{"compound": "Pb15TiO17", "space_group": "Pmm2", "method": "HSE06", "calculated band gap with spin-orbit coupling [eV]": 1.88}
{"compound": "LaPt4Bi", "space_group": "#216", "method": "HSE06", "calculated band gap with spin-orbit coupling [eV]": 0.00}
{"compound": "Y3Mg3Ir2Cu", "space_group": "#189", "method": "r2SCAN", "calculated band gap with spin-orbit coupling [eV]": 0.00}
{"compound": "Ta3Ru2Rh", "space_group": "P4/mmm", "method": "r2SCAN", "calculated band gap with spin-orbit coupling [eV]": 0.00}
{"compound": "LaPtSb", "space_group": "#156", "method": "HSE06", "calculated band gap with spin-orbit coupling [eV]": 0.00}
{"compound": "TaW4Mo5", "space_group": "#123", "method": "r2SCAN", "calculated band gap with spin-orbit coupling [eV]": 0.00}
{"compound": "Y6Au2TeSe3", "space_group": "C2/m", "method": "HSE06", "calculated band gap with spin-orbit coupling [eV]": 0.00}
{"compound": "La2SbS5", "space_group": "#55", "method": "HSE06", "calculated band gap with spin-orbit coupling [eV]": 0.00}
{"compound": "Ti3PdPtIn3", "space_group": "P-6", "method": "r2SCAN", "calculated band gap with spin-orbit coupling [eV]": 0.00}
{"compound": "Sr3Ca2Pt2", "space_group": "#15", "method": "r2SCAN", "calculated band gap with spin-orbit coupling [eV]": 0.00}
{"compound": "BaRh4Sn6", "space_group": "#121", "method": "r2SCAN", "calculated band gap with spin-orbit coupling [eV]": 0.00}
{"compound": "WMo2Cr", "space_group": "P4mm", "method": "r2SCAN", "calculated band gap with spin-orbit coupling [eV]": 0.00}
{"compound": "U2Co2Al", "space_group": "#127", "method": "r2SCAN", "calculated band gap with spin-orbit coupling [eV]": 0.00}
{"compound": "TaNi12In3", "space_group": "#123", "method": "r2SCAN", "calculated band gap with spin-orbit coupling [eV]": 0.00}
{"compound": "Rh6Ga5Sn", "space_group": "#65", "method": "r2SCAN", "calculated band gap with spin-orbit coupling [eV]": 0.00}
{"compound": "LaTaN2", "space_group": "Pnma", "method": "HSE06", "calculated band gap with spin-orbit coupling [eV]": 0.00}